Calculated properties

* Ti2Co4GaGe in R-3m: r²SCAN real permittivity ε′ at 633 nm 28, imaginary dielectric function ε2(633 nm) 13
* LaYAgIn in F-43m: r²SCAN volume-specific absorption cross-section σ_abs/V of a small sphere in H₂O (400–700 nm) 19 μm²/μm³, volume-specific absorption cross-section σ_abs/V of a small sphere in H₂O (700–1350 nm) 6.1 μm²/μm³
* CuF6RbRu in C2/c: r²SCAN atomic volume 15.6 Å³ per atom
* As2IrRhSr in I-4m2: r²SCAN interband ε2 at 0.5 eV 25, interband ε2 at 0.75 eV 18, interband ε2 at 1 eV 14, interband ε2 at 1.25 eV 17, interband ε2 at 1.5 eV 13, interband ε2 at 2 eV 11
* FrK2TaTe4 in I-42m: r2SCAN+rVV10 average net Bader charge per Fr atom 0.75 e, average net Bader charge per K atom 0.82 e, average net Bader charge per Ta atom 1.48 e, average net Bader charge per Te atom -0.97 e
* YCrF6 in Fm-3m: HSE06 calculated minimum direct band gap 5.81 eV
* F6NaPbV in P-31c: r2SCAN+U magnitude of the V spin magnetic moment with spin-orbit coupling 1.54 Bohr magnetons, total spin moment M_spin with spin–orbit coupling (SOC) 2.00 μB per formula unit
* Pt3Rh3Ta2 in Pmmm: r²SCAN interband ε2 at 3 eV 36, interband ε2 at 5 eV 9.8